Q: What does r2SCAN+rVV10 give for the reaction Al (adatom) + Ga (top layer) → Al (top layer) + Ga (adatom) (incorporation of an adatom) on bare GaP(110) surface (1.25 nm² surface cell)?
A: The mean length of the Al atom's bonds to the host (as an adatom) is 2.62 Å and the mean length of the Al atom's bonds to the host (in the top layer) is 2.33 Å.